uncovered (110) surface of TiO$_2$ with the rutile structure, ordered monolayer of the alcohol C8H18O (R-OH → RO* + H*, R = octyl, H* on a surface anion), coverage 5.23 molecules nm⁻², 2 per surface cell
functional: rev-vdW-DF2
remark: this kind of calculation missed its lab check; sensitive to the slab's thickness; such changes were mostly too negative; protons moved, so the layer isn't quite the equation's product
work function shift ΔΦ on coating (vacuum-level step, excluding band bending): -2.14 eV